Simulation summary

crystal; space group; system; theory; remark; isotropic ¹⁷⁷Hf hyperfine coupling a [MHz]; axial ¹⁷⁷Hf hyperfine coupling b (A∥ = a + 2b) [MHz]
monoclinic HfO2; P21/c; C on O's site next to N on O's site, charge +2, spin 1/2, on the O site with 3 Hf at a mean 2.08 Å and the O site with 3 Hf at a mean 2.08 Å, about C1 symmetry, nucleus: Hf with 6 O at 2.03 to 2.21 Å and 1 N at 2.37 Å, 3.5 Å from the atom with the most spin; HSE; "hardly checked against measurements for such a metal; the orbital term is left out, and may be large; the isotropic part lacks core polarization"; 6.99; 1.53